First-principles data

Within MACE-MPA-0+D3(BJ) (machine-learned potential), Al1 In1 N4 Sc2 (space group P4/mmm) is found to have a V/N of 11 Å^3/atom.
Within r2SCAN, Lu1 Pd2 Si1 (space group Pnma) is found to have a V/N of 17 Å^3/atom.
Within r2SCAN, C1 Ge2 Pb1 Si6 (space group Cm) is found to have a V/N of 20 Å^3/atom.
P1 Ru1 S1 (space group P21/c) was studied in HSE06, where its V/N equals 15 Å^3/atom.
Ag1 Ca2 In1 (space group Pmma) was studied in SevenNet-0 (machine-learned potential), where its V/N equals 27 Å^3/atom.
In3 Rh1 Sc3 Sn2 (space group P-62m) was studied in PBEsol, where its V/N equals 21 Å^3/atom.
niobium diphosphide (space group P-1) was studied in MACE-MPA-0 (machine-learned potential), where its V/N equals 16 Å^3/atom.
Au1 Ba2 Br1 O2 (space group R-3m) was studied in HSE06, where its V/N equals 27 Å^3/atom.